ZrRu2 in P63/mmc; DFT (r2SCAN); energy of formation -0.40 eV per atom
Al4Cu2Li in #166; DFT (r2SCAN); energy of formation -0.25 eV per atom
Zn3NF3 in #221; DFT (r2SCAN); electronic permittivity by r2SCAN 3.79
Mg5ZnSb4 in I212121; DFT (r2SCAN); energy of formation -0.42 eV per atom
Mo2VC2 in #166; isotropic Eliashberg theory in r²SCAN; superconducting temperature by isotropic Eliashberg theory in r2SCAN, with any correction for spin-orbit coupling 6.5 K
CuAu-ordered GaAlN2 in P-4m2, temperature: 300; DFT (r2SCAN); lattice thermal conductivity in its best direction at 300 K by the Boltzmann equation in r2SCAN 157.32 W/(m K); mean lattice thermal conductivity with one isotope of each element at 300 K by the Boltzmann equation in r2SCAN 152.69 W/(m K); share of the heat-carrying phonons' scattering that is by four-phonon collisions at 300 K by the Boltzmann equation in r2SCAN 2.1 %; free path beyond which half of the heat is carried at 300 K by the Boltzmann equation in r2SCAN 328.7 nm; lattice thermal conductivity along a at 300 K by the Boltzmann equation in r2SCAN 157.32 W/(m K); lattice thermal conductivity along b at 300 K by the Boltzmann equation in r2SCAN 157.32 W/(m K)
ordered CsIn0.5Ga0.5Te2 in #15, temperature: 300; r²SCAN+rVV10; lattice thermal conductivity in its best direction at 300 K by the Boltzmann equation in r2SCAN 0.32 W/(m K); mean lattice thermal conductivity with one isotope of each element at 300 K by the Boltzmann equation in r2SCAN 0.27 W/(m K); share of the heat-carrying phonons' scattering that is by four-phonon collisions at 300 K by the Boltzmann equation in r2SCAN 23.3 %; free path beyond which half of the heat is carried at 300 K by the Boltzmann equation in r2SCAN 10.7 nm; lattice thermal conductivity along a at 300 K by the Boltzmann equation in r2SCAN 0.30 W/(m K); lattice thermal conductivity along b at 300 K by the Boltzmann equation in r2SCAN 0.32 W/(m K)
CuAlTe2 in I-42d; r²SCAN+rVV10; volume 27.0 Å³ per atom
Zr2Ru3SbAs in R3m; revTPSS; volume 17.4 Å³ per atom
trirutile VTa2O6; HSEsol; energy of formation -2.95 eV per atom
Be2B2O5 in #46, temperature: 300; Boltzmann equation in r²SCAN; mean lattice thermal conductivity in r2SCAN at 300 K 19.1 W/(m K); lattice thermal conductivity in its worst direction at 300 K by the Boltzmann equation in r2SCAN 9.84 W/(m K); ratio of the best direction's lattice thermal conductivity to the worst's at 300 K by the Boltzmann equation in r2SCAN 2.89; mean width of the phonons, as a share of their frequency, at 300 K by the Boltzmann equation in r2SCAN 1.51 %; share of the lattice thermal conductivity that is tunnelling between modes at 300 K by the Boltzmann equation in r2SCAN 2.41 %
BeGeN2 in #92; DFT (r2SCAN); volume 9.6 Å³ per atom
Ga4NiKAs2 in #166, spin-orbit: if heavy; DFT (r2SCAN); phonon-limited resistivity at 300 K along the best direction in r2SCAN, with any correction for spin-orbit coupling 15.84 μΩ cm; ratio of the highest to the lowest resistivity by direction in r2SCAN, with any correction for spin-orbit coupling 130.23; phonon-limited resistivity at 77 K by Ziman's formula in r2SCAN, with any correction for spin-orbit coupling 3.67 μΩ cm; rise of the phonon-limited resistivity with temperature at 300 K in r2SCAN, with any correction for spin-orbit coupling 0.363 % per K; Drude lifetime of the electrons at 300 K in r2SCAN, with any correction for spin-orbit coupling 19.4 fs; plasma energy in r2SCAN, with any correction for spin-orbit coupling 3.26 eV
Ti7Ta in P-6m2; DFT (r2SCAN); computed band gap 0.00 eV
V2O5 (vanadium(V) oxide) in #62; r²SCAN+rVV10; lattice thermal conductivity along a at 300 K by the Boltzmann equation in r2SCAN 2.80 W/(m K); lattice thermal conductivity along b at 300 K by the Boltzmann equation in r2SCAN 7.43 W/(m K); lattice thermal conductivity along c at 300 K by the Boltzmann equation in r2SCAN 1.62 W/(m K); free path beyond which half of the heat is carried at 300 K by the Boltzmann equation in r2SCAN 9.1 nm; mean lattice thermal conductivity with one isotope of each element at 300 K by the Boltzmann equation in r2SCAN 3.96 W/(m K); share of the heat-carrying phonons' scattering that is by four-phonon collisions at 300 K by the Boltzmann equation in r2SCAN 18.4 % [measured: V2O5 (Pmmn): thermal conductivity 4.4 W/(m K) (298 K)]
Sn3NaP3 in #26, temperature: 300, bands: hse06, carriers: holes, doping: 19; strained cells' levels (r²SCAN, without spin-orbit coupling); holes' deformation potential 1.7 eV
Ni6Si2B in P-62m; DFT-PBEsol; density 7.76 g/cm³; energy above competing phases -11 meV/atom; states at Fermi level 0.43 per eV per atom
ordered Mg0.75Zn2.25As2 in #24, temperature: 300; Boltzmann equation in r²SCAN+rVV10; mean width of the phonons, as a share of their frequency, in r2SCAN with dispersion forces at 300 K 8.1 %
InPt2Dy2 in #127; DFT (r2SCAN) (remark: 4f moments left out); net moment 0.00 μB per atom
ordered Rb0.5K0.5Si3As3 in #26; DD-r²SCANH with spin-orbit coupling; excess of the least direct gap over the band gap by DD-r2SCANH 0.03 eV
InAuZn2Te4 in #31; derived from AMSET without the carriers' screening of phonons (r²SCAN's bands fitted to HSE06's, with spin-orbit coupling), and from the phonons' Boltzmann equation (r²SCAN); peak figure of merit with holes at 600 K for the lattice scaled from 300 K 0.93
CoMnSi in #194, nonmagnetic calculation; DFT (r2SCAN); density 7.41 g/cm³; cohesive energy 4.22 eV/atom; states at Fermi level 2.056 per eV per atom
ordered Sn0.75Ge0.25Se2 in #164; G0W0 from r²SCAN (with r²SCAN's spin-orbit coupling added); computed least direct gap by G0W0 with spin-orbit coupling 1.07 eV; computed excess of the least direct gap over the band gap by G0W0 with spin-orbit coupling 0.07 eV
La4BiO4I in C2/m; DFT (r2SCAN); shear modulus 33 GPa; Young's modulus 84 GPa